| compound | case | functional | remark | valence band maximum relative to the Fermi level in the undoped crystal with the same hole density and a uniform neutralising background [eV] |
|---|---|---|---|---|
| bulk SiGe (F-43m) in which 3.7% of the silicon sites are occupied by indium (impurity density 8.7×10²⁰ cm⁻³) | ordered alloy, periodic dopants in charge state q = 0, undoped lattice parameters from r2SCAN, w/o SOC | TASK on r2SCAN geometries | not checked against measurements | 0.364 |